DFT (r2SCAN) predicts that a (110)-oriented slab of gallium nitride (thickness ≈ 8 Å, Sc substituted for the outermost Ga) has an absorptance of the freestanding film at 589 nm of 1.976 % and an absorptance of the freestanding film at 193 nm of 17.28 %.
HSEsol gives pyrite-type SiN₂(001) (11.1 Å thick layer) an absorptance of the freestanding film at 589 nm of 0.000 % and an absorptance of the freestanding film at 193 nm of 2.759 %.
rev-vdW-DF2 predicts that a 2D sheet of WMoSTe₃ (P2₁/m, No. 11) (1-layer slab) has an absorptance of the freestanding film at 589 nm of 14.96 % and an absorptance of the freestanding film at 193 nm of 8.486 %.
r2SCAN+rVV10 gives a 2D sheet of HgPH₃ (P2₁/m, No. 11) (3-layer) an absorptance of the freestanding film at 589 nm of 0.000 % and an absorptance of the freestanding film at 193 nm of 12.58 %.
HSE06+D3(BJ) gives a 2D sheet of HfSSe (P2₁/m, No. 11) (2-layer) an absorptance of the freestanding film at 589 nm of 0.846 % and an absorptance of the freestanding film at 193 nm of 25.79 %.
DFT (PBEsol) gives Ga₃NP₂(100) (I4̄m2, No. 119) (3.6 Å thick layer) an absorptance of the freestanding film at 589 nm of 1.086 % and an absorptance of the freestanding film at 193 nm of 9.893 %.
rSCAN gives a sheet of SnPtS2Se2 (C2/m) (2 layers) an absorptance of the freestanding film at 589 nm of 10.29 % and an absorptance of the freestanding film at 193 nm of 22.91 %.
HSE12 predicts that a sheet of AlB3N2P2 (Cm) (2 layers) has an absorptance of the freestanding film at 589 nm of 0.000 % and an absorptance of the freestanding film at 193 nm of 23.56 %.
HSE12s predicts that the (001) surface of Mg2NF (I41/amd) (7.5 Å film) has an absorptance of the freestanding film at 589 nm of 0.000 % and an absorptance of the freestanding film at 193 nm of 6.611 %.
DFT (r2SCAN) gives Ta₂Nb(101̄0) (P3̄m1, No. 164) (4.0 Å thick layer) an absorptance of the freestanding film at 589 nm of 15.78 % and an absorptance of the freestanding film at 193 nm of 7.281 %.
rev-vdW-DF2 predicts that a 2D sheet of boron monoselenide (R3̄m, No. 166) (1-layer slab) has an absorptance of the freestanding film at 589 nm of 0.000 % and an absorptance of the freestanding film at 193 nm of 26.96 %.
DFT (r2SCAN) gives a (001)-oriented surface of monteponite (cadmium oxide) (11.8 Å thick layer) an absorptance of the freestanding film at 589 nm of 2.787 % and an absorptance of the freestanding film at 193 nm of 16.48 %.